Simulation summary

Task: estimate the DD-PBE0 on HSE06 geometries result for a Nb–F defect pair (Nb_Hf–Fᵢ) in monoclinic hafnium(IV) oxide in P2₁/c (charge -1, spin 1/2, about C1 symmetry, nucleus: Nb with 7 O at 2.02 to 2.35 Å and 1 F at 2.50 Å, part of the defect and with the most spin) (remark: transition-metal guests' couplings missed their lab check; the orbital term is left out, and may be large).
Answer: dipolar ⁹³Nb hyperfine coupling T (A∥ = A_iso + 2T) -93.8 MHz